DFT results

- α-PbO2-type SnO2 (Pbcn), interstitial Zn: the study of a defect (r2SCAN, against HSE06's band edges) defect formation energy for a midgap Fermi level, minimized over the allowed atomic chemical potentials -1.13 eV, formation energy of the interstitial with the Fermi level at midgap, referenced to the pure element -1.63 eV
- tetragonal AgCd2AlTe4 (I-42m, #121), Hg-for-Al substitution: the study of a defect (r2SCAN+rVV10, against HSE06's band edges) defect formation energy for a midgap Fermi level, minimized over the allowed atomic chemical potentials 0.21 eV
- tetradymite-type Bi2Te2Se (R-3m), interstitial F: the study of a defect (r2SCAN+rVV10, against HSE06's band edges) defect formation energy for a midgap Fermi level, minimized over the allowed atomic chemical potentials 1.10 eV, formation energy of the interstitial with the Fermi level at midgap, referenced to the pure element -2.21 eV
- N2O (Pnma), interstitial H: the study of a defect (r2SCAN+rVV10, against HSE06's band edges) defect formation energy for a midgap Fermi level, minimized over the allowed atomic chemical potentials 2.30 eV